| Compound | System | Method | Mo-O bond length to the leaving ligand in the reactant [Å] | Summed Wiberg-Mayer bond order to the departing ligand | Inverse compliance constant of the breaking bond [N/m] | net charge on the dissociating ligand in the undissociated reactant from Bader analysis [e] | non-ZPE-corrected dissociation energy to fragments in their unrelaxed geometries [kJ/mol] |
|---|---|---|---|---|---|---|---|
| the gas-phase reaction Mo(CO)5(OH2) → Mo(CO)5 + H2O | - | PBE0-D3(BJ) | 2.359 | 0.19 | 72 | 0.05 | 82 |
| the gas-phase reaction MoF5(OMe) → MoF5 + OMe | - | PBE0-D3(BJ) | 1.797 | 1.15 | 492 | -0.29 | 378 |
| gas-phase reaction MoO2(Me-amd)2 → MoO(Me-amd)2 + O | Me-amd: N,N'-dimethylacetamidinato | PBE0-D3(BJ) | 1.687 | 1.78 | 768 | -0.86 | 682 |
| gas-phase reaction MoO2I2 → MoOI2 + O | - | PBE0-D3(BJ) | 1.662 | 1.87 | 859 | -0.76 | 608 |
| gas-phase reaction MoO(OMe)4 → MoO(OMe)3 + OMe | - | PBE0-D3(BJ) | 1.904 | 0.78 | 297 | -0.53 | 390 |
| gas-phase reaction MoO2Br2 → MoOBr2 + O | - | PBE0-D3(BJ) | 1.661 | 1.88 | 871 | -0.75 | 618 |
| gas-phase reaction MoO → Mo + O | - | PBE0-D3(BJ) | 1.682 | 2.11 | 762 | -0.84 | 489 |
| the gas-phase reaction MoO(OH)4 → MoO(OH)3 + OH | - | PBE0-D3(BJ) | 1.934 | 0.77 | 250 | -0.56 | 385 |
| gas-phase reaction Mo(OEt)6 → Mo(OEt)5 + OEt | - | PBE0-D3(BJ) | 1.899 | 0.82 | 290 | -0.50 | 347 |
| gas-phase reaction MoO2F2 → MoOF2 + O | - | PBE0-D3(BJ) | 1.660 | 1.88 | 900 | -0.78 | 669 |